Computed values

compound  space group  case  functional  remark  result
gas-phase dissociative ionization e⁻ + AsH2(NHMe) → AsH2⁺ + NHMe + 2 e⁻  -  -  B2GP-PLYP-D3(BJ)//ωB97X-D3(BJ)  not checked against measurements  thermochemical threshold Eth(0 K) 11.84 eV
α-germanium monotelluride  -  point defect Rh_Ge  HSE06 hybrid DFT  this method missed its lab check on levels  zero-phonon line energy E_ZPL for capture of an electron by the defect with charge -2 0.44 eV; structural relaxation energy after a defect of charge -2 captures an electron 0.33 eV
IrSi  Pnma  C migration by the interstitial mechanism, at the highest saddle for diffusion within the (100) plane, C next to 2 Si and 2 Ir  r2SCAN meta-GGA  rough, from a coarse k-mesh  trace of the relaxation volume tensor 10.1 Å3
amorphous GaZnO_x (Ga/Zn = 1/1)  -  Ga atom (with a share of the trapped electrons; neighbours O at 1.82, 1.90 and 1.90 Å; nearest metal Ga at 2.36 Å; 1.72 Å from the defect) at an O vacancy (charge 0; the missing O was bonded to 3 Ga; nearest metals Ga at 1.5 Å, Ga at 1.7 Å, Ga at 2.7 Å, Zn at 3.1 Å and Zn at 3.2 Å)  r2SCAN meta-GGA  a learned potential made the glass  sphere-projected s population difference for the same atom (defective minus defect-free) 0.08
the reaction Pt(CH2CHCH2)2(g) + H2(g) → Pt(s) + 2 CH3CHCH2(g)  -  -  RPBE//rev-vdW-DF2  this method missed its lab check, putting depositions too far uphill  electronic energy of reaction -1.71 eV; Gibbs free energy change at 200 °C for gaseous reactants and products each at 1 bar -1.84 eV; Gibbs free energy change at 300 °C for gaseous reactants and products each at 1 bar -1.90 eV; Gibbs free energy change at 400 °C for gaseous reactants and products each at 1 bar -1.96 eV
HfZrO4  P21  interstitial F, an ordered alloy  DD-RSH-CAM  a lower state may be missing; the guest may have taken a host atom's site; this method missed its lab check  ε(+1/-1) − Ev 2.58 eV; Ec − ε(+1/-1) 4.16 eV
the gas-phase dissociative ionization e⁻ + OsO3F → OsO2F⁺ + O + 2 e⁻  -  -  r²SCAN-D4//ωB97X-D3(BJ)  not checked against measurements  thermochemical threshold Eth(0 K) 14.47 eV
CH3CH2CH2CH3 adsorbed on Ni(111)  -  -  r²SCAN+rVV10//rev-vdW-DF2  the same calculation in rev-vdW-DF2 missed its lab check  ΔE_ads (negative for stable adsorption) -0.58 eV; E_f (vs. CH4(g), H2(g)) 1.63 eV
reaction Ru(PhEt)(chd)* → Ru(cyclo[CH2CHCHCHCHCH])(PhEt)* + H* on Ru(0001) precovered with 5.0 H per nm²  -  1.59 nm² cell, PhEt: ethylbenzene, chd: 1,3-cyclohexadiene  harmonic transition-state theory on RPBE//rev-vdW-DF2  the search may have missed a lower arrangement of the layer; any barrier to entering the layer is left out; may be too fast, as any rise to the separated fragments isn't counted  log10 of the reactive sticking probability at 300 °C, assuming no blocking by the layer -15.0
the reaction Al(CH3)3Cl* + MoCl4* → Al(CH3)2Cl* + Mo(CH3)Cl4* on Mo(321)  -  -  rev-vdW-DF2  this method puts whole depositions too far uphill  reaction energy relative to isolated adsorbed species, without coadsorbate interactions -0.29 eV
clean Ge(100)-p(2×2) with buckled dimers  -  Al atom (in C2H6Al; bonded to 2 C, and to Ge of the surface) of reacted AlMe3 (split into C2H6Al (on Ge) and CH3 (on Ge)), coverage = 0.78/nm2  HSE06 ΔSCF on r²SCAN+rVV10 geometries  not checked against measurements; other products may be lower  Al 2p3/2 XPS binding energy relative to that of Al with 3 C neighbours in trimethylaluminium vapour -1.40 eV
the aqueous cleavage of the Si-N bond of Si(NH2)3-NH2 (a cluster model of silicon nitride) by H2PO4⁻  -  3 further explicit waters, etchant at 1 mol/L, associative path  ωB97M-V/C-PCM//B3LYP-D4  this method missed its lab check  ΔGRC relative to isolated reactants (T = 25 °C) 16.8 kJ mol⁻¹; ΔG of TS1 for Si-O bond formation at 25 °C with respect to the separate reactants 47.0 kJ mol⁻¹; ΔG for forming the first intermediate, an adduct, from the separate reactants at 25 °C -3.7 kJ mol⁻¹; relative Gibbs energy of the adduct INT2 (25 °C, separated reactants as zero) -9.6 kJ mol⁻¹; Gibbs free energy change ΔG on going from the separated reactants to the second TS (Si–N scission) at 25 °C -7.5 kJ mol⁻¹; G_rel of the product complex (25 °C, reference: infinitely separated reactants) -66.6 kJ mol⁻¹
an isolated pair of neutral Cl and Ag atoms  -  lowest electronic state found, classical scattering by the repulsive part of the potential, by centre-of-mass energy  scalar-relativistic Hartree-Fock  not checked against measurements  cross section for momentum transfer at an energy of 100 eV 3.90 Å²; cross section for momentum transfer at an energy of 300 eV 2.40 Å²; cross section for momentum transfer at an energy of 1000 eV 1.29 Å²; cross section for momentum transfer at an energy of 3000 eV 0.628 Å²
gas-phase reaction SiF4(OH2) → SiF4 + H2O  -  -  PBE0-D3(BJ)  not checked against measurements; a ligand is only loosely held  BDE at 298 K 10.8 kJ mol⁻¹; reaction entropy ΔSr (298 K, 1 bar) 92 J/(mol K)
β-Si3N4(0001) with NH2 and NH coverages of 6.0 and 6.0 nm⁻²  -  band of the N-H stretch of weakly hydrogen-bonded NH2 bonded to Hf and Si (the higher in wavenumber of 2 such; one mode per cell) at the reacting site after the step N-HfCl3* + NH3 → N-HfCl2(NH2)* + HCl (earlier: HfCl4 binds at N-H and loses Cl as HCl), lateral cell size 1.5 nm²  r²SCAN+rVV10  such values missed their lab check in r2SCAN+rVV10; the product may have lower forms; rough for a hydrogen-bonded group  Morse estimate of the anharmonic vibrational wave number 3357 cm^-1
tetragonal zirconium trialuminide (Al3Zr)  I4/mmm  point defect Zr_Al, Al 4c site, D0_23 structure  r2SCAN meta-GGA  -  defect relaxation volume (200-site supercell) 12.7 Å3; distance from the point-defect atom to the closest aluminum atom 2.86 Å; Bader charge on the Zr point-defect atom 0.68 e
gas-phase oxidative addition Ir(Me-amd)(CO)2 + H2 → IrH2(Me-amd)(CO)2  -  Me-amd: N,N'-dimethylacetamidinate  transition-state theory with Eckart tunneling on PW6B95-D3(BJ)//ωB97X-D3(BJ)  the same calculation in ωB97M-V missed its lab check on rates; may be far slower at low pressure  log10 of the high-pressure-limit rate constant (cm³ molecule⁻¹ s⁻¹) at 100 °C -24.5; log10 of the high-pressure-limit rate constant (cm³ molecule⁻¹ s⁻¹) at 200 °C -21.8; log10 of the high-pressure-limit rate constant (cm³ molecule⁻¹ s⁻¹) at 300 °C -20.1; log10 of the high-pressure-limit rate constant (cm³ molecule⁻¹ s⁻¹) at 400 °C -18.9
substitutional Sn at a top-layer Si site of the Si-terminated NbSi2(10-12) surface  -  -  rev-vdW-DF2  -  Δz of Sn from the topmost clean-surface atoms (positive outward) 0.48 Å; distance of Sn from the ideal lattice position 0.48 Å; distance from the tin atom to its nearest silicon neighbor 2.81 Å; distance from the tin atom to its nearest niobium neighbor 2.87 Å; q_Bader(Sn) -0.09 e; maximum host-atom displacement 0.05 Å
amorphous SiO2 (4.1 OH/nm²)  -  etch step (*O)2Si(OH)2 + HF(g) → (*O)SiF(OH)2 + *OH (HF breaking the Si-O back bond), site with one Si atom initially bonded to four O atoms (1.60, 1.63, 1.64, 1.64 Å), 1.45 nm² surface cell  RPBE//r²SCAN+rVV10  r2SCAN+rVV10 missed its lab check on barriers; one patch of a glass that a learned potential made; one site of one small amorphous model; the surface is metastable, as it has a lower form  intrinsic activation energy (relative to the adsorbed reactant) 1.14 eV; apparent activation barrier relative to the separated reactants 0.98 eV
wurtzite GaN  P63mc  interstitial F next to interstitial H, charge +1, spin 1/2, about C1 symmetry, nucleus: N with 4 Ga at 1.93 to 1.96 Å, 2.56 Å from the atom with the most spin  HSE06 hybrid DFT  a lower, rearranged state exists  smallest-magnitude principal value of the ¹⁴N hyperfine tensor 8.22 MHz; intermediate-magnitude principal value of the ¹⁴N hyperfine tensor 8.27 MHz; largest-magnitude principal component of the nitrogen-14 hyperfine interaction 20.7 MHz; core contribution to A_iso(¹⁴N) -3.95 MHz
Zn at the Σ11 (113)[1-10] symmetric tilt grain boundary of fcc Rh  -  solute coverage of one atom per 0.84 nm²  r2SCAN meta-GGA  only its sign was checked against measurements  Rice-Wang change in work of separation per solute atom, solute left in its as-cleaved position (negative if embrittling) -0.54 eV; change in work of separation per unit area (solute left in its as-cleaved position) -0.10 J m-2
β-gallia  C2/m  point defect Co_Ga, charge -1, spin 3/2, on the Ga site with 6 O at a mean 2.00 Å, about Cs symmetry, nucleus: Co with 6 O at 2.00 to 2.18 Å, part of the defect and with the most spin  DD-PBE0 on HSE06 geometries  -  integrated spin magnetization in the atom's Voronoi volume 2.745 electrons
monoclinic HfO2  P21/c  Li on Hf's site, charge -3, no free-carrier scattering, 1e20 defects/cm³  r²SCAN + T-matrix and Boltzmann transport  this method missed its lab check on dopants that give free carriers; the defect's scattering is probably a little low; the host's anharmonic force constants fit less well than usual; rough, as an atom is too loosely held to be harmonic  average rate of phonon scattering by defects at 1.5 THz 16 ns⁻¹; average rate of phonon scattering by defects at 2 THz 53 ns⁻¹; average rate of phonon scattering by defects at 3 THz 100 ns⁻¹; average rate of phonon scattering by defects at 4 THz 98 ns⁻¹; average rate of phonon scattering by defects at 6 THz 120 ns⁻¹; average rate of phonon scattering by defects at 8 THz 130 ns⁻¹
pristine C54 TiSi2(001)  -  surface Ti atom (bonded to H and 8 Si, and to C of the adsorbate; level with the adsorbate-free surface's top heavy atom) beside intact adsorbed AlEt3, coverage = 0.64/nm2  r²SCAN on r²SCAN+rVV10 geometries  the thin slab distorts; the surface is metastable, as it has a lower form  Bader effective charge of titanium in the ground state 1.27 e; Bader atomic charge q(Ti) in the core-hole final state, hole charge counted 0.87 e
GaN (P63mc) with Mg on 1.39% of the Ga sites (6.1×10²⁰ cm⁻³)  -  periodic array of neutral dopants, at the undoped r2SCAN lattice, no spin-orbit coupling  r2SCAN meta-GGA  not checked against measurements  carrier group velocity at the Fermi surface divided by that of the pristine host band, corrected for the array's zone folding 0.93; Bloch spectral weight of the unfolded band at the Fermi level EF 78 %; Mg character of the band at the Fermi surface 0.5 %; pre-doping band weight on the replaced atom at EF 0.3 %
the reaction HCl* → Cl* + H* on Si-terminated tetragonal MoSi2(112) precovered with 9.7 F per nm²  -  1.24 nm² cell  rev-vdW-DF2  this method missed its lab check on clean surfaces' barriers; the surface itself rearranges; the layer rearranges into a higher form than its reference, and a lower one may exist; may include a further rebuilding of the surface  reverse reaction barrier with respect to separately adsorbed products 1.11 eV
HCOOH on the bare Ta-terminated θ-TaN(0001) surface  -  not dissociated, surface concentration 1.12E14 cm-2  r²SCAN+rVV10  the surface is metastable, as it has a lower form; at best metastable, as a reacted form is lower in r2SCAN+rVV10  shortest O-Ta bond length between adsorbate and surface 2.11 Å; shortest C-Ta bond length between adsorbate and surface 2.18 Å; largest Δd(C-O) on adsorption 0.299 Å; largest Δd(C-H) on adsorption -0.012 Å; largest Δd(O-H) on adsorption 0.002 Å
Ga-doped SrTiO3 perovskite with 1 Ga on Ti sites and 1 interstitial hydrogen per 8 f.u.  -  most favorable arrangement found, cell and ions relaxed, space group P1, pseudo-cubic axes with a ≤ b ≤ c, monodomain fixed-strain response at 0 K  DFT (PBEsol)  the same calculation in r2SCAN+rVV10 missed its lab check; a very soft mode makes the permittivity uncertain along one axis; functionals disagree over twofold along one direction; functionals disagree on whether it's polar; the cell is polar, so this may be a frozen ferroelectric's response; omits the quantum motion that keeps real SrTiO3 non-polar  avg. static dielectric constant κ 187; a-axis static dielectric constant 125; static permittivity εb 96.2; εc(0) 339
interstitial carbon close to the interface of SiO2 with the (1-100) face of 4H-SiC  -  3.9 Å into the 4H-SiC from interface 1, bonded to 1 C + 2 Si at charge +2, bonded to 1 C + 3 Si at charge -2  r2SCAN meta-GGA  one site in one model; shallow levels aren't counted  equilibrium defect charge at EF − EV = 0, referenced to the 4H-SiC valence band 2 e; equilibrium defect charge with EF aligned to the bottom of the conduction band of 4H-SiC -2 e
F_O defect in melt-quenched amorphous InGaZnO4 (quench rate: 270 K/ps)  -  oxygen position formerly bound to zinc at 1.89, 1.95 and 2.10 Å and indium at 2.17 Å, Fermi level at the bottom of the conduction band, relative to half a molecule each of F2 and O2  HSE06 hybrid DFT  a learned potential made the glass; not checked against measurements; one site in one model; includes a lasting rearrangement of the glass  formation energy in charge state -1 -0.31 eV
Cl atom elimination from TiHCl upon gas-phase electron capture to leave the TiH⁻ anion  -  -  B2GP-PLYP-D3(BJ)//ωB97X-D3(BJ)  not checked against measurements  thermochemical threshold Eth(0 K) 4.29 eV
aqueous reaction of the OH⁻ anion with Zn(OH)(H2O)2-OGa(OH)2(H2O) (a model cluster for oxides of In, Ga, Zn or Sn, including IGZO and ITO) that breaks the Zn-O bond  -  with 3 extra water molecules treated explicitly, 1 mol L⁻¹ etchant, via hydrolysis  ωB97M-V/C-PCM//B3LYP-D4  this method missed its lab check; the metal has fewer neighbors than in many solids, so may react far more easily than its film; the metal may hold too few waters; ωB97M-V's barriers on metals are below measured ones; forms with a further bridge, which can be much lower, were left out  free energy of activation ΔG_act (25 °C, max. rise from reactants or any prior minimum) 24.6 kJ mol⁻¹; log10 of the Eyring rate constant per bond (s⁻¹) at 25 °C and 1 M etchant 8.5